Computed values

Task: estimate the B2GP-PLYP-D3(BJ)//ωB97X-D3(BJ) result for the electron-induced heterolytic dissociation ScCl₃(NH₃) → ScCl₃⁻ + NH₃⁺ in the gas phase (remark: not checked against measurements).
Answer: 0 K thermochemical threshold energy 9.89 eV

Task: estimate the GGA-PBEsol result for the band of the rock of SiH2 bonded to two Si (the higher in wavenumber of 2 such; one mode per cell) at the reacting site before the step H* + H* → H2(g) (with one atom from each of two neighbouring top atoms that aren't dimerised (SiH-H and SiH-H); each site atom also has an outer H) on H/Si(001)-(2×1) (A_cell = 2.4 nm²) (remark: not checked against measurements; less sure, as it couples to atoms that were held; rough, from few k-points).
Answer: integrated IR absorption intensity per cell, summed over both in-plane polarisations 0.0 km/mol

Task: estimate the r2SCAN+rVV10 result for P42/nmc tetragonal Hf₀.₇₅Zr₀.₂₅O₂, Ga on 6.25% of cation sites, compensating O vacancies on 1.56% of O sites (zero stress, one Hf₂₃Zr₇Ga₂O₆₃ special quasirandom structure (SQS)) (remark: the tetragonal cell is distorted, and is tetragonal only on average).
Answer: average QTAIM atomic charge of Ga 1.97 e, average QTAIM atomic charge of Hf 2.73 e, average QTAIM atomic charge of Zr 2.70 e and average QTAIM atomic charge of O -1.36 e

Task: estimate the harmonic transition-state theory on optB88-vdW//rev-vdW-DF2 result for the H-transfer step from adsorbed CHCF to the Ir(111) surface, CHCF* → CCF* + H* (remark: the same calculation in rev-vdW-DF2 missed its lab check on barriers).
Answer: log10 of the forward rate coefficient in s⁻¹ at 200 °C -2.0, log10 of the forward rate coefficient in s⁻¹ at 300 °C 0.7, log10 of the forward rate coefficient in s⁻¹ at 400 °C 2.6, log10 of the reverse rate coefficient in s⁻¹ per surface site at 300 °C, for unit coverages of the reacting species 6.3 and log10 of the reactive uptake coefficient per gas-surface collision at T = 300 °C 0.0

Q: What does HSE give for a N–vacancy defect pair (NO–VO) in corundum (aluminum(III) oxide) (ground-state structure at each charge state q) (remark: not checked against measurements)?
A: The trap level Et − Ev (1+/0) is 4.08 eV, the pressure coefficient of ε(+1/0) − EV is -14 meV/GPa and the shift per unit pressure of the (+1/0) trap depth measured from the conduction band edge, EC − ET is 65 meV/GPa.

Task: estimate the r2SCAN+rVV10 result for tetragonal (P42/nmc) ZrO2 with Ti on 3.12% of the cation sites (stress-free, one quasi-random Zr31TiO64 cell) (remark: not checked against measurements).
Answer: bulk modulus (Voigt–Reuss–Hill average) 192 GPa and VRH shear modulus 69 GPa

Q: What does ωB97M-V without VV10//ωB97X-D3(BJ) give for gaseous MoCl5(OMe2) (name: pentachloro(dimethyl ether)molybdenum)?
A: The magnitude of the dipole moment is 4.74 D.

Task: estimate the detailed balance with unit sticking on optB88-vdW//rev-vdW-DF2 result for C2H6 adsorbed on Ru(10-11) (remark: the same calculation in rev-vdW-DF2 missed its lab check on binding energies).
Answer: base-10 logarithm of the desorption rate constant in s⁻¹ at 200 °C 10.6, base-10 logarithm of the desorption rate constant in s⁻¹ at 300 °C 11.2 and base-10 logarithm of the desorption rate constant in s⁻¹ at 400 °C 11.6